First-principles data

SnRb2P2 [Ibam], 119Sn Mössbauer spectrum; r²SCAN+rVV10; isomer shift against CaSnO3 or SnO2 (Sn): 1.58 mm/s; quadrupole splitting (Sn): 0.15 mm/s; field gradient Vzz (Sn): -1.78 ×10²¹ V/m²; field gradient's asymmetry (Sn): 0.05
Sn2CaO5 [Cmcm], 119Sn Mössbauer spectrum; r2SCAN meta-GGA; isomer shift against CaSnO3 or SnO2 (Sn): 0.19 mm/s; quadrupole splitting (Sn): -0.40 mm/s; field gradient Vzz (Sn): 4.32 ×10²¹ V/m²; field gradient's asymmetry (Sn): 0.89
SnGaAu2Sr [I-4m2], 119Sn Mössbauer spectrum; r2SCAN meta-GGA; isomer shift against CaSnO3 or SnO2 (Sn): 1.98 mm/s; quadrupole splitting (Sn): 0.82 mm/s; field gradient Vzz (Sn): -9.84 ×10²¹ V/m²; field gradient's asymmetry (Sn): 0.00
SnBaO3 [R-3], 119Sn Mössbauer spectrum; r2SCAN meta-GGA; isomer shift against CaSnO3 or SnO2 (Sn): 0.22 mm/s; quadrupole splitting (Sn): -0.05 mm/s; field gradient Vzz (Sn): 0.58 ×10²¹ V/m²; field gradient's asymmetry (Sn): 0.00
SnAu4Ag [C2/m], 119Sn Mössbauer spectrum; r2SCAN meta-GGA; isomer shift against CaSnO3 or SnO2 (Sn): 2.23 mm/s; quadrupole splitting (Sn): 0.22 mm/s; field gradient Vzz (Sn): -2.70 ×10²¹ V/m²; field gradient's asymmetry (Sn): 0.13
Sn2Pd2La [C2/m], 119Sn Mössbauer spectrum; r2SCAN meta-GGA; isomer shift against CaSnO3 or SnO2 (Sn): 1.76 mm/s; quadrupole splitting (Sn): -1.05 mm/s; field gradient Vzz (Sn): 12.6 ×10²¹ V/m²; field gradient's asymmetry (Sn): 0.14
Rh2FeSn [I4/mmm], 119Sn Mössbauer spectrum; r2SCAN meta-GGA; isomer shift against CaSnO3 or SnO2 (Sn): 1.27 mm/s; quadrupole splitting (Sn): 0.23 mm/s; field gradient Vzz (Sn): -2.82 ×10²¹ V/m²; field gradient's asymmetry (Sn): 0.00
SnMg2S [R-3m], 119Sn Mössbauer spectrum; r2SCAN meta-GGA; isomer shift against CaSnO3 or SnO2 (Sn): 2.31 mm/s; quadrupole splitting (Sn): 2.74 mm/s; field gradient Vzz (Sn): -33.0 ×10²¹ V/m²; field gradient's asymmetry (Sn): 0.00